| formula | system | functional | remark | result |
|---|---|---|---|---|
| Ge(110) surface with each topmost Ge atom bonded to one H atom | etch step (*Ge)(*GeH)2Ge(OH) + H2O(g) + NH3(g) → (*Ge)(*GeH)Ge(OH)2 + *GeH2 + NH3(g) (H2O breaking the Ge-Ge chain bond, with NH3 as the proton's relay), 1.36 nm² cell | rev-vdW-DF2//r2SCAN+rVV10 | r2SCAN+rVV10 missed its lab check on barriers | activation barrier (from the adsorbed state) 1.94 eV; transition-state energy (relative to the separated reactants) 1.11 eV; reverse barrier (from the adsorbed products) 0.32 eV |
| a-SiO2 with 4.1 F/nm² | etch step (*O)SiF3 + CF3(g) → *OCF3 + SiF3(g) (CF3• breaking the last Si-O back bond, from the O side; once the site has reacted with 1 HF), at a site where one Si atom starts bonded to F at 1.56, F at 1.56, F at 1.57, O at 1.60 Å, 1.45 nm² cell | ωB97M-V//r2SCAN+rVV10 | r2SCAN+rVV10 missed its lab check on barriers; one patch of a glass that a learned potential made; one site of one small amorphous model; semilocal DFT tends to lower or remove radicals' barriers; the surface is metastable, as it has a lower form | activation barrier (from the adsorbed state) 2.65 eV; transition-state energy (relative to the separated reactants) 2.47 eV; reverse barrier (from the adsorbed products) 0.81 eV |
| NH2/NH-terminated β-Si3N4(0001) (6.0 NH2 nm⁻², 6.0 NH nm⁻²) | reaction Cr(CO)6 → Cr(CO)5* + CO (neutral ligand's displacement), 1.50 nm² cell | RPBE//r2SCAN+rVV10 | not checked against measurements | activation barrier (from the adsorbed state) 1.76 eV; transition-state energy (relative to the separated reactants) 2.03 eV; reverse barrier (from the adsorbed products) 0.44 eV; overall barrier (largest rise from any state to a later one, desorption included) 2.03 eV |
| LiF(100) | ligand transfer F* + Sn(CH3)4 → CH3* + SnF(CH3)3, which hands CH3 to a top Li atom (originally bonded to 5 F), 1.18 nm² cell | rev-vdW-DF2//r2SCAN+rVV10 | r2SCAN+rVV10 missed its lab check on barriers; a lower path may exist | activation barrier (from the adsorbed state) 2.69 eV; transition-state energy (relative to the separated reactants) 2.40 eV; reverse barrier (from the adsorbed products) 0.33 eV; overall barrier (largest rise from any state to a later one, desorption included) 2.75 eV |
| GaSb (110) surface, no adsorbates | etch step (*Sb)2(*SbH)GaBr → the surface without it + GaBr(g) (GaBr leaving; once the site has reacted with 1 HBr), 1.58 nm² cell | rev-vdW-DF2//r2SCAN+rVV10 | not checked against measurements; it's only for a move to another site; the saddle may be that of another motion | activation barrier 1.43 eV; reverse barrier (from the adsorbed products) 0.73 eV; overall barrier (largest rise from any state to a later one, desorption included) 1.57 eV |
| GeS2 with an amorphous structure | reaction Ge-S + HCl → Ge-Cl + H-S of one molecule with one Ge-S bond, at one 2.35 Å bond picked for a low transition state, with the attacked Ge bonded to 2 S, and the leaving S to 2 Ge at an angle of 83° to the bond | rev-vdW-DF2 on r2SCAN+rVV10 geometries | barely checked against measurements; a learned potential made the glass; probably about 0.2 eV too low, to judge by coupled cluster on molecules; next to no barrier is left with zero-point energy; the attacked bond doesn't fully break | activation barrier (from the molecule's lowest state beside the bond) 0.04 eV |
| amorphous Si2N2O with 1.7 × 10¹⁴ NH2/cm², 3.4 × 10¹⁴ OH/cm² and 3.4 × 10¹⁴ NH/cm² | etch step (*NH)2(*O)Si(OH) + HF(g) → (*NH)2SiF(OH) + *OH (HF breaking the Si-O back bond), at the Si that starts bonded to O at 1.62, O at 1.66, N at 1.70 and N at 1.73 Å, whose 1.66 Å bond breaks, 1.18 nm² cell | RPBE//r2SCAN+rVV10 | r2SCAN+rVV10 missed its lab check on barriers; a higher saddle may lie on the way; its edge-sharing tetrahedra may be unusually reactive; one patch of a glass that a learned potential made; one site of one small amorphous model; the surface is metastable, as it has a lower form | activation barrier (from the adsorbed state) 1.85 eV; transition-state energy (relative to the separated reactants) 1.34 eV |
| clean (10-10) surface of AlN | reaction Al(CH3)3(g) → Al(CH3)2* + CH3* (dissociative adsorption; Al(CH3)2 goes to the N atom and CH3 to the Al atom) at two top atoms that face each other across a trough (bare Al and bare N), 1.23 nm² cell | r2SCAN+rVV10 | this method missed its lab check on barriers; the saddle may be that of another motion | activation barrier (from the adsorbed state) 0.39 eV; transition-state energy (relative to the separated reactants) -2.63 eV; reverse barrier 0.73 eV |
| Si0.5Ge0.5(100)-(2×1), with one H on each dimer atom | reaction Si-H* + AlCl3 → Si-AlCl2* + HCl (ligand exchange on a hydrogen-ended surface), 1.22 nm² cell | RPBE//r2SCAN+rVV10 | not checked against measurements; one random arrangement of the alloy | activation barrier (from the adsorbed state) 1.32 eV; transition-state energy (relative to the separated reactants) 1.46 eV; reverse barrier (from the adsorbed products) 0.45 eV; overall barrier (largest rise from any state to a later one, desorption included) 1.46 eV |
| Y2Si2O7 with an amorphous structure | reaction Si-O + NH3 → Si-NH2 + H-O of one molecule with one Si-O bond, at one 1.67 Å bond picked as typical, with the attacked Si bonded to 4 O, and the leaving O to 2 Si at an angle of 123° to the bond | r2SCAN+rVV10 | barely checked against measurements; a learned potential made the glass; other bonds change too; probably about 0.2 eV too low, to judge by coupled cluster on molecules; the search is unsure in glasses with a metal; includes the molecule's move from another atom, where it may react more easily | activation barrier (from the molecule's lowest state beside the bond) 0.59 eV |
| diamond(100)-(2×1) surface whose dimer atoms each carry one H | etch step (*C)2(*CH)CH + Br(g) → (*C)2(*CH)C• + HBr(g) (Br• taking H), 1.01 nm² cell | rev-vdW-DF2//r2SCAN+rVV10 | r2SCAN+rVV10 missed its lab check on barriers; no saddle was found; semilocal DFT tends to lower or remove radicals' barriers; the gas has taken charge in one state, which semilocal DFT tends to put too low | activation barrier (from the adsorbed state) 1.46 eV |
| bare GaP(110) | etch step *GaCl2 + HCl(g) → *GaCl2-Cl + H (on 1 P), where Cl is shared with Ga (HCl splitting its H-Cl bond; once the site has reacted with 2 HCl), 1.25 nm² cell | RPBE//r2SCAN+rVV10 | not checked against measurements | activation barrier (from an intermediate) 1.12 eV; transition-state energy (relative to the separated reactants) 0.28 eV; reverse barrier (from an intermediate) 1.53 eV |
| Zn2SiO4 with an amorphous structure | reaction Zn-O + H2 → Zn-H + H-O of one molecule with one Zn-O bond, at one 3.36 Å bond picked for a low transition state, with the attacked Zn bonded to 3 O, and the leaving O to 1 Si and 2 Zn at angles of 65°, 113° and 139° to the bond | r2SCAN+rVV10 | barely checked against measurements; a learned potential made the glass; other bonds change too; probably about 0.2 eV too low, to judge by coupled cluster on molecules; the search is unsure in glasses with a metal; reducing the cations instead may be far more favourable; the attacked bond doesn't fully break; a higher saddle may lie on the way | activation barrier (from the molecule's lowest state beside the bond) 0.28 eV |
| a-Al2O3 with 7.2 F/nm² | ligand transfer F* + HCOOH → HCOO* + HF, which hands HCOO to a top Al atom (originally bonded to 2 O and 2 F), 1.11 nm² cell | ωB97M-V//r2SCAN+rVV10 | r2SCAN+rVV10 missed its lab check on barriers; no saddle was found; one patch of a glass that a learned potential made; the barrier may be largely the molecule's release from another site; the ligand ends on another atom; the surface is metastable, as it has a lower form | activation barrier (from the adsorbed state) 1.08 eV |
| amorphous Zr2Al2O7 | reaction Zr-O + H2 → Zr-H + H-O of one molecule with one Zr-O bond, at one 2.21 Å bond picked as typical, with the attacked Zr bonded to 7 O, and the leaving O to 2 Al and 1 Zr at angles of 97° and 139° to the bond | PBE0-D3(BJ) on r2SCAN+rVV10 geometries | barely checked against measurements; a learned potential made the glass; probably about 0.2 eV too low, to judge by coupled cluster on molecules; the search is unsure in glasses with a metal; includes the molecule's move from another atom, where it may react more easily; the attacked bond doesn't fully break; a higher saddle may lie on the way | activation barrier (from the molecule's lowest state beside the bond) 1.28 eV |
| bare Si(111), with adatoms and rest atoms (2×2) | etch step CH3Cl(g) → CH3 (on 1 Si) + Cl (on 1 Si) (CH3Cl breaking its C-Cl bond), 1.54 nm² cell | rev-vdW-DF2//r2SCAN+rVV10 | not checked against measurements | activation barrier (from the adsorbed state) 0.42 eV; transition-state energy (relative to the separated reactants) 0.06 eV; reverse barrier 3.18 eV; overall barrier (largest rise from any state to a later one) 0.42 eV |
| (0001) surface of GaN with three quarters of the topmost gallium atoms capped by NH2 and the remainder by NH3 | etch step *Ga + *NH2 + HF(g) + H2O(g) → *Ga-F + H2O(g) + NH3(g) (HF turning NH2 into NH3, with H2O as the proton's relay), 1.05 nm² cell | ωB97M-V//r2SCAN+rVV10 | not checked against measurements; the polar slab has an unscreened field | activation barrier (from an intermediate) 1.40 eV; transition-state energy (relative to the separated reactants) 0.18 eV; reverse barrier (from an intermediate) 0.83 eV |
| HfF4 (100) surface | ligand transfer F* + Ti(NMe2)4 → NMe2* + TiF(NMe2)3, which hands NMe2 to a top Hf atom (originally bonded to 6 F), 1.52 nm² cell | HSE06-D3(BJ)//r2SCAN+rVV10 | r2SCAN+rVV10 missed its lab check on barriers; a higher saddle may lie on the way; a lower path may exist | activation barrier (from the adsorbed state) 0.16 eV; transition-state energy (relative to the separated reactants) -1.66 eV; reverse barrier (from the adsorbed products) 0.20 eV |
| otherwise uncovered (10-10) surface of InN | reaction C2H5* + H* → C2H6(g) (recombinative desorption) at two bonded surface atoms (In-C2H5 and N-H), 1.61 nm² cell | rev-vdW-DF2//r2SCAN+rVV10 | r2SCAN+rVV10 missed its lab check on barriers | activation barrier 2.31 eV; reverse barrier (from the adsorbed products) 1.10 eV |
| W(110), with half a layer of O in threefold hollows (2×1) | reaction H2S → SH* + H* (dissociative adsorption), 1.13 nm² cell | r2SCAN+rVV10 | this method missed its lab check on barriers | activation barrier (from the adsorbed state) 0.20 eV; transition-state energy (relative to the separated reactants) -0.57 eV; reverse barrier 1.55 eV |
| bare Ta(110) | reaction WF5* → WF4* + F* (further dissociation; following WF6 → WF5* + F*; the grafted W is bonded to four Ta of the surface), 1.23 nm² cell | rev-vdW-DF2//r2SCAN+rVV10 | not checked against measurements; its electronic state is in doubt; the starting surface has a lower form | activation barrier 0.21 eV |
| otherwise clean A-face InP(111) in the 2×2 reconstruction | reaction AsH2C(CH3)3(g) + CH3* → AsHC(CH3)3* + CH4(g) (exchange with a surface group; the molecule's H atom bonds to the surface group's C atom, and the rest of the molecule stays on the surface) at a surface In atom, a neighbouring P bears H, 1.80 nm² cell | r2SCAN+rVV10 | not checked against measurements | activation barrier (from the adsorbed state) 0.90 eV; transition-state energy (relative to the separated reactants) 0.06 eV; reverse barrier (from the adsorbed products) 1.51 eV |
| fluorinated wurtzite ZnO(0001) at a bridging F density of 5.6 per square nanometre | etch step *ZnF + *O + HF(g) + H2O(g) → *ZnF-F + *O-H + H2O(g), where F is shared with Zn and Zn (HF splitting its H-F bond over ZnF and O, with H2O as the proton's relay), at a site with one O that starts bonded to Zn at 1.94, Zn at 2.01, Zn at 2.04 and Zn at 2.05 Å, 1.08 nm² cell | r2SCAN+rVV10 | not checked against measurements; a barrierless path may exist; a higher saddle may lie on the way; the barrier may be largely the molecule's release from another site; the polar slab has an unscreened field; the saddle covers only a later part of the step | activation barrier (from the adsorbed state) 1.01 eV; transition-state energy (relative to the separated reactants) -1.20 eV; overall barrier (largest rise from any state to a later one, desorption included) 1.19 eV |
| hydroxylated bixbyite In2O3(111) with 3.4 bridging OH/nm² | reaction O-InMe2* + H2O2 → O-InMe(OMe)* + H2O (oxidant's insertion; following O-H* + InMe3 → O-InMe2* + CH4; the grafted In is bonded to one O and one OH of the surface), 1.78 nm² cell | rev-vdW-DF2//r2SCAN+rVV10 | not checked against measurements; a higher saddle may lie on the way; a lower path may exist; other bonds change too; the barrier may be largely the molecule's release from another site | activation barrier (from the adsorbed state) 1.18 eV; transition-state energy (relative to the separated reactants) -0.12 eV; reverse barrier (largest rise from a minimum to a saddle) 3.40 eV |